GaAl5P2Sb4 (space group Cm) by PW91 → theoretical E_gap 0.51 eV
TaW4Ti3 (space group Cmmm, no. 65) by PW91 → average DOS within approximately ±0.2 eV of the Fermi level 1.185 states/eV per atom
MnFeCo6 (space group P4/mmm, no. 123) by DFT-LDA → average DOS within approximately ±0.2 eV of the Fermi level 1.551 states/eV per atom, spin polarisation near the Fermi level 27.01 %, highest spin moment of any atom 1.968 μ_B
SnWS2Se2 (space group P2/m, no. 10), at 4 GPa by optB88-vdW → theoretical E_gap 0.00 eV
Zr4AlC3 (space group P63/mmc, no. 194) by GGA-PBE → volume per atom 15.3 Å³ per atom
Pb2BiNbO6 (space group Pmm2, no. 25), on the lattice of Ba2BiNbO6 by HSE06@PBE → theoretical direct band gap 2.643 eV
ZrHf2TiSi4 (space group Pmm2, no. 25) by GGA-PBEsol → E_f -0.56 eV atom⁻¹
CdZnSi2S6 (space group R3, no. 146), +3.38% shear strain between [11-20] and [1-100] by HSE06@PBE → theoretical E_gap 2.31 eV